Computed values

At the GGA-PBE level, the tetragonal LiCaMg$_2$(110) surface (space group P4/mmm, tetragonal) (5.1 Å thin film) shows a surface energy of 0.52 J/m^2.
At the HSE06@PBE level, the rhombohedral InAlO$_3$(11-20) surface (space group R3m, rhombohedral) (8.1 Å thin film) shows an ionization potential (IP) of 7.70 eV.